Simulation summary

hydrogen interstitial in melt-quenched amorphous InGaZnO4 (270 K/ps), charge 0, with H bonded to Zn at 1.71 Å, Zn at 1.85 Å, and 2.50 Å from the nearest O by r²SCAN (remark: a learned potential made the glass) -> Bader net charge on hydrogen -0.22 e
excess hydrogen atom in a-WN, in one cell, at the most stable site, with nearby atoms N 1.03, N 2.32, N 2.38 Å away by r²SCAN (remark: a learned potential made the glass) -> H net atomic charge (Bader partitioning) 0.43 e, H partial volume (approx.) 0.9 Å^3, largest shift in a host atom's position (one nitrogen atom) 0.27 Å